Simulation summary

Task: estimate the DFT (r2SCAN) result for NbS4Tl3 in I-43m.
Answer: ΔEf -0.80 eV per atom

Q: What does DFT (r2SCAN) give for Br4CuV in P-42c?
A: The ΔEf is -0.86 eV per atom.

Task: estimate the DFT (r2SCAN) result for PtZn in Pm-3m (no spin).
Answer: ΔEf -0.58 eV per atom

Task: estimate the DFT (PBE) result for As4KNi2 in I4/mmm.
Answer: ΔEf -0.24 eV per atom

Q: What does DFT (r2SCAN) give for CsLiO8Re2 in P-3m1?
A: The ΔEf is -2.02 eV per atom.

Q: What does DFT (r2SCAN) give for F6InKTl2 in P21/c?
A: The ΔEf is -2.54 eV per atom.

Q: What does r2SCAN+rVV10 give for CsMg4P3 in P4/mmm?
A: The ΔEf is -0.81 eV per atom.

Q: What does DFT (PBE) give for TiMnOsSi in F-43m?
A: The ΔEf is -0.54 eV per atom.

Task: estimate the DFT (r2SCAN) result for Tl2CdSnTe4 in I-42m.
Answer: ΔEf -0.40 eV per atom

Q: What does r2SCAN+U give for CoCs3O5 in Immm?
A: The ΔEf is -1.06 eV per atom.

Q: What does DFT (r2SCAN) give for AlMgMn2Ni4 in P4/mmm?
A: The ΔEf is -0.35 eV per atom.

Q: What does DFT (PBE) give for GaLi3 in R-3m?
A: The ΔEf is -0.23 eV per atom.

Q: What does DFT (r2SCAN) give for skutterudite CeFe4P12?
A: The ΔEf is -0.60 eV per atom.

Q: What does DFT (r2SCAN) give for B2Co5Hf2Ni in P4/mbm?
A: The ΔEf is -0.37 eV per atom.

Q: What does r2SCAN+rVV10 give for Gd2Cu4GeSi3 in P4/mmm?
A: The ΔEf is -0.61 eV per atom.

Task: estimate the r2SCAN+U result for K3Mn2O12Sb3 in P1.
Answer: ΔEf -1.86 eV per atom

Task: estimate the DFT (r2SCAN) result for Cs2F12LiMn3 in R-3m.
Answer: ΔEf -3.01 eV per atom

Task: estimate the r2SCANh result for F4Fe in P21/c.
Answer: ΔEf -2.22 eV per atom

Task: estimate the r2SCAN+rVV10 result for defect stannite HgIn2Te4.
Answer: ΔEf -0.38 eV per atom

Q: What does DFT (r2SCAN) give for Mn3Os in Immm?
A: The ΔEf is -0.08 eV per atom.

Task: estimate the DFT (r2SCAN) result for Co2HLuP in Cmcm.
Answer: ΔEf -0.70 eV per atom

Task: estimate the hybrid DFT (HSE06) result for BaC2CaO6 in R3.
Answer: ΔEf -2.35 eV per atom

Q: What does DFT (PBE) give for CsFe2NaO4 in P21?
A: The ΔEf is -1.48 eV per atom.

Task: estimate the DFT (r2SCAN) result for B4ReTaW2 in Pmm2.
Answer: ΔEf -0.43 eV per atom